First-principles data

Within r2SCAN+rVV10, Pnma TiSi(110) on Pnma YAlO3(100) (remark: this method failed a lab check: work of separation) is found to have an interface separation energy of 1.94 J m⁻². Within r2SCAN+rVV10, a face-centered cubic Pd(110)/tetragonal Nb3B2(110) junction is found to have an interface separation energy of 4.97 J m⁻², a minimum interfacial distance of 2.53 Å and a ΔΦ (Pd relative to Nb3B2) of 0.0665 eV. Within r2SCAN+rVV10, a face-centered cubic Pt(111)/TaN(10-10) (P-6m2) junction is found to have an interface separation energy of 2.80 J m⁻², a minimum interfacial distance of 2.05 Å and a ΔΦ (Pt relative to TaN) of 0.291 eV. Within r2SCAN+rVV10, an orthorhombic Ba3P4(110)/orthorhombic In4Se3(010) junction is found to have an interface separation energy of 0.620 J m⁻², a minimum interfacial distance of 2.57 Å and a dipole potential step across the interface of -1.60 eV. Within r2SCAN+rVV10, a monoclinic Nb6C5(021)/cubic ScAl3(110) junction is found to have an interface separation energy of 2.80 J m⁻², a minimum interfacial distance of 2.13 Å and a ΔΦ (Nb6C5 relative to ScAl3) of -0.158 eV. a monoclinic As2Te3(001)/cubic CsCl(110) junction was studied in r2SCAN+rVV10, where its interface separation energy equals 0.218 J m⁻², its minimum interfacial distance equals 3.30 Å and its dipole potential step across the interface equals 0.461 eV. Within r2SCAN+rVV10, Fm-3m HfO2(110) on R-3c TeO3(01-12) is found to have an interface separation energy of 1.23 J m⁻², a minimum interfacial distance of 2.05 Å and a dipole potential step across the interface of -2.41 eV. Within r2SCAN+rVV10, a cubic GaAs(111)B/trigonal La2O3(0001) junction is found to have an interface separation energy of 0.943 J m⁻², a minimum interfacial distance of 1.82 Å and a dipole potential step across the interface of 0.998 eV.